{"compound": "La2PdAu", "space_group": "P21/m", "method": "r2SCAN", "Au 5d orbital occupancy per atom": 9.5, "mean energy of the filled gold 5d states measured from the Fermi level [eV]": -5.18}
{"compound": "K₂MnPo₂", "space_group": "Ibam, No. 72", "method": "r2SCAN+rVV10", "K 3p orbital occupancy per atom": 6.0, "band center ε_3p − E_VBM of occupied K states [eV]": -13.96, "Mn 3d orbital occupancy per atom": 5.4, "band center ε_3d − E_VBM of occupied Mn states [eV]": -2.72, "Po 6p orbital occupancy per atom": 5.1, "band center ε_6p − E_VBM of occupied Po states [eV]": -1.29}
{"compound": "Bi₃AlTe₆", "space_group": "Cmc2₁, No. 36", "method": "r2SCAN+rVV10", "Bi 6s orbital occupancy per atom": 2.0, "band center ε_6s − E_VBM of occupied Bi states [eV]": -10.77, "Bi 6p orbital occupancy per atom": 2.5, "Al 3p orbital occupancy per atom": 1.9, "Te 5s orbital occupancy per atom": 1.8, "band center ε_5s − E_VBM of occupied Te states [eV]": -10.65}
{"compound": "C2H10ClFeN6O3S2", "space_group": "P-1", "method": "r2SCAN+rVV10", "Fe 3d orbital occupancy per atom": 6.4, "band center ε_3d − E_VBM of occupied Fe states [eV]": -1.93, "C 2p orbital occupancy per atom": 1.9, "band center ε_2p − E_VBM of occupied C states [eV]": -6.49, "O 2p orbital occupancy per atom": 4.3, "band center ε_2p − E_VBM of occupied O states [eV]": -5.64}
{"compound": "VCoRhZn", "space_group": "F-43m, No. 216", "method": "r2SCAN", "Zn 3d orbital occupancy per atom": 9.9, "mean energy of the filled zinc 3d states measured from the Fermi level [eV]": -7.37}
{"compound": "ScHfFeIr", "space_group": "F-43m, No. 216", "method": "r2SCAN", "Sc 3d orbital occupancy per atom": 1.9, "mean energy of the filled scandium 3d states measured from the Fermi level [eV]": -2.35, "Hf 5d orbital occupancy per atom": 3.1, "mean energy of the filled hafnium 5d states measured from the Fermi level [eV]": -2.61, "Fe 3d orbital occupancy per atom": 7.0, "mean energy of the filled iron 3d states measured from the Fermi level [eV]": -1.21}
{"compound": "VNi₂Ir", "space_group": "I-4m2, No. 119", "method": "r2SCAN", "V 3d orbital occupancy per atom": 3.9, "mean energy of the filled vanadium 3d states measured from the Fermi level [eV]": -2.49, "Ni 3d orbital occupancy per atom": 8.8, "mean energy of the filled nickel 3d states measured from the Fermi level [eV]": -2.06, "Ir 5d orbital occupancy per atom": 8.0, "mean energy of the filled iridium 5d states measured from the Fermi level [eV]": -3.66}
{"compound": "Ba₂AuZrTe₅", "space_group": "Cmc2₁, No. 36", "method": "r2SCAN+rVV10", "Ba 5p orbital occupancy per atom": 6.0, "mean energy of the filled barium 5p states measured from the Fermi level [eV]": -13.07, "Au 5d orbital occupancy per atom": 9.7, "mean energy of the filled gold 5d states measured from the Fermi level [eV]": -4.35, "Zr 4d orbital occupancy per atom": 2.8, "mean energy of the filled zirconium 4d states measured from the Fermi level [eV]": -2.55}
{"compound": "AgGaAl₄", "space_group": "P2₁/m, No. 11", "method": "r2SCAN", "Al 3p orbital occupancy per atom": 2.1, "mean energy of the filled aluminum 3p states measured from the Fermi level [eV]": -4.57}
{"compound": "Pb₄CdF₁₀", "space_group": "R-3m, No. 166", "method": "r2SCAN", "F 2p orbital occupancy per atom": 5.6, "band center ε_2p − E_VBM of occupied F states [eV]": -2.59}
{"compound": "LaMgSiH", "space_group": "P4/nmm", "method": "r2SCAN", "La 5d orbital occupancy per atom": 2.1, "mean energy of the filled lanthanum 5d states measured from the Fermi level [eV]": -3.24, "La 4f orbital occupancy per atom": 0.2, "mean energy of the filled lanthanum 4f states measured from the Fermi level [eV]": -2.14, "Si 3p orbital occupancy per atom": 3.7, "mean energy of the filled silicon 3p states measured from the Fermi level [eV]": -2.27}
{"compound": "Pd(NO3)2·2H2O", "space_group": "P21/c", "method": "r2SCAN+rVV10", "O 2p orbital occupancy per atom": 4.6, "band center ε_2p − E_VBM of occupied O states [eV]": -4.61}